DFT results

Compound, Symmetry, System, Functional, Remark, Result
Cu2BaGeS4, "P3121, no. 152", "neutral vacancy on the Cu sublattice, 24-atom cell", BEEF-vdW, "doubtful: the moment doesn't fit the electron count, so bands are partly filled on this k-mesh", total magnetic moment per cell 0.740 Bohr magnetons; largest local magnetic moment (spin contribution) 0.112 Bohr magnetons
MgAcReO6, P312, "(11-20) surface, 7.9 Å film", HSEsol, -, electron affinity (EA) 5.14 eV
Ga2Ag2SO3, "C2, no. 5", -, HSE06, -, formation energy -1.10 eV atom⁻¹
Ta2Ru3Al intermetallic, "P4/mmm, no. 123", "(101) surface plane, 11.8 Å film", HSE06, -, calculated band gap 0.00 eV
CaMg2Pd9 intermetallic, "P4/mmm, no. 123", "In at the Mg position, 1 in 4", PBEsol+DMFT, -, largest long-lived d-shell local moment in the paramagnetic state 0.050 Bohr magnetons; largest instantaneous d-shell magnetic moment 0.599 Bohr magnetons
gallium tantalum oxide GaTaO4, "Pbcn, no. 60", -, MACE-MPA-0 (machine-learned potential), -, G_Hill 107.6 GPa; Hill Young's modulus EH 276.9 GPa; Poisson's ratio νH in the Hill approximation 0.287; polycrystalline longitudinal elastic wave velocity vl 6.711 km s⁻¹; shear sound speed (polycrystalline) 3.667 km s⁻¹; Debye characteristic temperature from elastic data 549.3 K
strontium magnesium antimonide Sr2MgSb2, "Cmc21, no. 36", "(100) surface plane, 7.1 Å film", PBEsol, -, calculated band gap 0.27 eV
Mg2Ga intermetallic, "P63/mmc, no. 194", "(10-10) surface plane, 10.8 Å film", HSE06, -, electron work function 3.89 eV